Calculated properties

We ran DFT-r2SCAN on a 2D form of ordered GaS0.5Se0.5 (remark: doubtful) and found that its electron affinity (EA) is 3.7 eV.
We ran r2SCAN+D3(BJ)-ATM on Ge substituting for N in hexagonal InN (on 1 of 18 sublattice sites) and found that its maximum spin magnetic moment on a single atom is 0.194 μ_B.
When the (010) surface plane of ordered Zr0.5Ti0.5S2 (P2_1/m, no. 11) (5.5-Å-thick slab) is calculated with DFT-PBE, the VBM depth below vacuum is 6.1 eV.
We ran PET-OMAD-S (machine-learned potential) on W substituting for Ti in Al6TaTi (P4/mmm, no. 123) (1-in-4 doping, with +1% equibiaxial strain parallel to (001)) and found that its substitution energy E_sub is 1.0 eV.